Computed values

With transition-state theory on r²SCAN+rVV10 (no better than guessing on published processes), we obtain for the initial uptake of MoOCl4 with no inhibitor on bare Pt(111) versus amorphous SiO2 with 4.1 OH per nm² (precursor at 10 Pa) (remark: this method missed its lab check on sticking probabilities; first steps on ideal surfaces, not a film's selectivity; one patch of a glass that a learned potential made; the slab has a lower form; this approach missed its lab check on selectivity; uptake on Pt(111) may be too high) an orders of magnitude by which uptake on Pt(111) is faster than on SiO$_2$ at 250 °C of 1.2, an orders of magnitude by which uptake on Pt(111) is faster than on SiO$_2$ at 400 °C of 1.8 and an orders of magnitude by which uptake on Pt(111) is faster than on SiO$_2$ at 550 °C of 2.1.